DFT results

When CsZnScSe$_{3}$(0 1 0) (Cmcm, no. 63) is calculated with band alignment in G0W0 (on r2SCAN's bands) (remark: about 2.0 eV more on a face of like energy), the G0W0 ionization potential is 3.63 eV and the electron affinity χ of the lowest-energy surface from G_0W_0 is 0.35 eV.
When Al$_{2}$SbAs(1 0 0) (P$\bar{4}$m2, no. 115) is calculated with band alignment in G0W0 (on r2SCAN's bands), the G0W0 ionization potential is 5.87 eV and the electron affinity χ of the lowest-energy surface from G_0W_0 is 4.25 eV.
We ran band alignment in G0W0 (on r2SCAN's bands) on Dy$_{3}$NTe$_{3}$(1 1 $\bar{1}$) (P2$_{1}$/c, no. 14) (remark: about 0.9 eV more on a face of like energy; 4f levels left out) and found that its G0W0 ionization potential is 5.85 eV, its electron affinity from one-shot GW is 3.68 eV and its G₀W₀ hole barrier Φ$_{h}$ from Si at the lowest-energy surface is -0.08 eV.
When the (100) surface of cristobalite-type BAsO4 (I-4) is calculated with band alignment in G0W0 (on r2SCAN's bands), the G0W0 ionization potential is 12.19 eV and the electron affinity χ of the lowest-energy surface from G_0W_0 is 3.89 eV.
When beta-strontium orthosilicate(0 0 1) (atoms: as cut) is calculated with band alignment in G0W0 (on r2SCAN's bands), the G0W0 ionization potential is 5.78 eV and the electron affinity from one-shot GW is -1.80 eV.
We ran G0W0 from r2SCAN, with the vacuum from r2SCAN on ZrSnO$_{4}$(1 0 $\bar{1}$) (P2/c, no. 13) and found that its G0W0 ionization potential is 8.04 eV and its electron affinity from one-shot GW is 2.33 eV.
We ran band alignment in G0W0 (on r2SCAN's bands) on the (100) surface of diaspore (AlO(OH)) (Pnma) and found that its G0W0 ionization potential is 8.92 eV and its electron affinity χ of the lowest-energy surface from G_0W_0 is -0.38 eV.
We ran band alignment in G0W0 (on r2SCAN's bands) on KPt$_{2}$S$_{3}$(0001) (P$\bar{3}$m1, no. 164) and found that its G0W0 ionization potential is 4.15 eV, its electron affinity from one-shot GW is 1.91 eV, its CBM energy above the H⁺/H₂ redox level at pH 7 (G₀W₀) is 2.11 eV, its depth of the G₀W₀ valence band maximum below the water oxidation level at pH 7 is -1.11 eV and its limiting driving force for water splitting at pH 7 on the most stable surface (G0W0) is -1.11 eV.